First-principles data

With ωB97M(2)//PBE0-D3(BJ), we obtain for the gas-phase reaction Ni(thd)2 → Ni(thd) + thd (thd: 2,2,6,6-tetramethyl-3,5-heptanedionato) (remark: not checked against measurements; a ground state's spin is unsure) a bond dissociation energy at 298 K (as an enthalpy) of 396.9 kJ mol⁻¹.
With ωB97M-V//PBE0-D3(BJ), we obtain for the gas-phase reaction Cu(OiPr) → Cu + OiPr (remark: not checked against measurements) a bond dissociation energy at 298 K (as an enthalpy) of 258.9 kJ mol⁻¹, a Gibbs free energy change of the reaction at 298 K and 1 bar of 221 kJ mol⁻¹, a Gibbs free energy change of the reaction at 500 K and 1 bar of 194 kJ mol⁻¹ and a Gibbs free energy change of the reaction at 700 K and 1 bar of 167 kJ mol⁻¹.
Calculations on the gas-phase reaction AlF3(CO) → AlF3 + CO with ωB97M-V//PBE0-D3(BJ) (remark: this method missed its lab check) yield a bond dissociation energy at 298 K (as an enthalpy) of 56.7 kJ mol⁻¹, a Gibbs free energy change of the reaction at 298 K and 1 bar of 18 kJ mol⁻¹, a Gibbs free energy change of the reaction at 500 K and 1 bar of -10 kJ mol⁻¹ and a Gibbs free energy change of the reaction at 700 K and 1 bar of -37 kJ mol⁻¹.
With CCSD(T)//PBE0-D3(BJ), we obtain for the gas-phase reaction BMe2(SiMe3) → BMe2 + SiMe3 (remark: not checked against measurements) a bond dissociation energy at 298 K (as an enthalpy) of 353.9 kJ mol⁻¹.